## amorphous InGaZnO4 of low density (5.24 g/cm³), Ga atom (neighbours O at 1.81, 1.81, 1.85 and 1.94 Å; nearest metal Zn at 3.02 Å; 2.34 Å from the defect) at interstitial H (charge +1; as a hydroxyl; nearest metals Ga at 2.3 Å, Zn at 2.6 Å, In at 2.6 Å, Zn at 3.1 Å and Zn at 3.4 Å)
LAK on r2SCAN geometries results
remark: such values missed their lab check; a learned potential made the glass
⁷¹Ga quadrupole coupling C_Q (eQV_zz/h): 22.2 MHz
η (EFG): 0.19

## fluorinated β-Ga2O3(010), with 11.6 F per nm², reaction GaBr2* + F* + HBr(g) → GaBr3* + HF(g) at a top Ga atom (originally bonded to 3 F and 2 O), 1.37 nm² cell
rev-vdW-DF2//r2SCAN+rVV10 results
remark: not checked against measurements; a state may be metastable; the surface is metastable, as it has a lower form
ligand-uptake reaction energy: 0.08 eV